First-principles data

Compound	Symmetry	Method	Result
RbB4N4	P-6m2	r²SCAN+rVV10	ω_max(Γ) without LO-TO splitting 1374 cm-1
beryllium dibromide	P4_2/nmc	r²SCAN+rVV10	modulus of rigidity (G) 15 GPa; tensile modulus 38 GPa
KFe2As2	I4/mmm	r²SCAN	atomic volume 21.6 Å³ per atom
SnSi10N14	P21/m	r²SCAN	K0 145 GPa